First-principles data

diamond cubic Si (Fd-3m), Zn on Si's site next to interstitial Cu, charge +1, spin 1, about C3v symmetry, nucleus: Si with 3 Si at 2.35 Å, 1 Zn at 2.55 Å and 1 Cu at 2.58 Å, with the most spin, mean of 3 alike; HSE06 (remark: the ground state is unsure; probably depends on the cell's size; the isotropic part lacks core polarization); smallest-magnitude principal value of the ²⁹Si hyperfine tensor: -15.3 MHz; intermediate-magnitude principal value of the ²⁹Si hyperfine tensor: -16.1 MHz; ²⁹Si A-tensor eigenvalue of greatest magnitude: -56.7 MHz